First-principles data

A F_O-Si_La pair in A-type lanthanum oxide (charge +1, spin 1/2, on the O site with 6 La at a mean 2.73 Å, about C1 symmetry, nucleus: La with 7 O at 2.34 to 2.79 Å, 3.85 Å from the atom with the most spin) was studied in DFT-HSE06 (remark: hardly checked against measurements for such a metal; this charge is never the stable one; the cell is far too small for this state; the orbital term is left out, and may be large; the isotropic part lacks core polarization), where its lanthanum-139 principal hyperfine constant closest to zero equals 23.2 MHz, its ¹³⁹La A-tensor principal component (intermediate in magnitude) equals 24.3 MHz and its eigenvalue of the ¹³⁹La hyperfine interaction tensor with the largest absolute value equals 24.5 MHz.

An Au_Si-In_Si pair in diamond cubic silicon (charge -1, spin 1/2, about Cs symmetry, nucleus: Si with 3 Si at 2.33 to 2.36 Å and 1 In at 2.54 Å, 4.57 Å from the atom with the most spin, mean of 2 alike) was studied in DFT-HSE06, where its ∫(ρ↑ − ρ↓) dV over the atom's Voronoi cell equals 0.027 electrons, its local s-channel spin population (PAW-sphere projection) equals 0.002 electrons and its integrated p spin density inside the atomic PAW sphere equals 0.011 electrons.